CaGd2ThAs4 [P2/c], temperature: 300, mass of: Ca, mass: 173.0 by Boltzmann equation in PET-OMat, on a structure that the potential relaxed and DFT didn't, with Ca's mass set to 173 → 4ph share of the total scattering rate of heat-carrying phonons at 300 K (phonon BTE with an ML potential, mass substitution on one element) 5.9 %, Λ50 at 300 K (phonon BTE, MLIP, mass of one element changed) 49.1 nm, lattice thermal conductivity along the a axis at 300 K from the Boltzmann transport equation using a machine learning interatomic potential, with the mass of one element altered 5.91 W/(m K), lattice thermal conductivity along the b axis at 300 K from the Boltzmann transport equation using a machine-learning potential with the atomic mass of one element changed 6.17 W/(m K), κ_lat,c (300 K, BTE, ML potential, mass substitution on one element) 6.48 W/(m K)
ordered LiZr0.25Ti0.75PdIn [P-43m], temperature: 300, mass of: Zr, mass: 47.9 by Boltzmann equation in PET-MAD, on a structure that the potential relaxed and DFT didn't, with Zr's mass set to 47.9 → 4ph share of the total scattering rate of heat-carrying phonons at 300 K (phonon BTE with an ML potential, mass substitution on one element) 6.5 %, Λ50 at 300 K (phonon BTE, MLIP, mass of one element changed) 30.6 nm, lattice thermal conductivity along the a axis at 300 K from the Boltzmann transport equation using a machine learning interatomic potential, with the mass of one element altered 3.43 W/(m K), lattice thermal conductivity along the b axis at 300 K from the Boltzmann transport equation using a machine-learning potential with the atomic mass of one element changed 3.43 W/(m K), κ_lat,c (300 K, BTE, ML potential, mass substitution on one element) 3.43 W/(m K)
Au6HgSi22P6 [R-3], temperature: 300, mass of: Au, mass: 28.0 by Boltzmann equation in PET-MAD, on a structure that the potential relaxed and DFT didn't, with Au's mass set to 28 → 4ph share of the total scattering rate of heat-carrying phonons at 300 K (phonon BTE with an ML potential, mass substitution on one element) 9.0 %, Λ50 at 300 K (phonon BTE, MLIP, mass of one element changed) 105.6 nm, lattice thermal conductivity along the a axis at 300 K from the Boltzmann transport equation using a machine learning interatomic potential, with the mass of one element altered 13.62 W/(m K), lattice thermal conductivity along the b axis at 300 K from the Boltzmann transport equation using a machine-learning potential with the atomic mass of one element changed 13.62 W/(m K), κ_lat,c (300 K, BTE, ML potential, mass substitution on one element) 18.52 W/(m K)